orthorhombic ordered NiSn0.25Ge0.75(013) surface (Imm2, #44), without spin polarization by r2SCAN -> γ_surf 1.26 J/m^2
Ca2RhAl3 (P63/mmc), (10-12) surface by r2SCAN -> γ_surf 1.17 J/m^2
alpha-quartz BeF2(20-21) surface (P3_121, #152) by r²SCAN+U -> γ_surf 0.82 J/m^2
Ca3Lu4O9 (R3), (10-17) surface by r2SCAN (remark: may be polar) -> γ_surf 1.32 J/m^2
monoclinic Pd3AgBi(100) surface (P2_1/m, #11) by PBEsol -> γ_surf 1.12 J/m^2
orthorhombic CaSbO2Cl(130) surface (Cmcm, #63) by r²SCAN+rVV10 -> γ_surf 0.57 J/m^2
spinel ZnIn2O4(100) surface by r2SCAN (remark: may be polar) -> γ_surf 1.53 J/m^2
monoclinic Ga4SnO8(20-1) surface (C2/m, #12) by r2SCAN -> γ_surf 0.83 J/m^2
orthorhombic antiperovskite Sr3SiO(100) surface by r²SCAN+rVV10 -> γ_surf 0.76 J/m^2
tetragonal LiMn2Ni9(001) surface (P4/mmm, #123) by r2SCAN -> γ_surf 1.90 J/m^2
rhombohedral Zn3In2S6(11-20) surface (R3, #146) by r²SCAN+rVV10 -> γ_surf 0.66 J/m^2
bcc Cr(110) surface by r2SCAN -> γ_surf 2.79 J/m^2 [measured: Cr (bcc, Im-3m): mean surface energy 2.32 J/m² (value for 0 K)]
Rb2Zn3S4 (Ibam), (010) surface by r2SCAN -> γ_surf 0.38 J/m^2
tetragonal AgInSnSe4(101) surface (I-4, #82) by r²SCAN+rVV10 (remark: may be polar) -> γ_surf 0.57 J/m^2
orthorhombic Ca2Sb2O7(001) surface (Imma, #74) by r²SCAN+rVV10 -> γ_surf 1.87 J/m^2
orthorhombic Ca3IrSi3(041) surface (Cmcm, #63) by r2SCAN -> γ_surf 0.97 J/m^2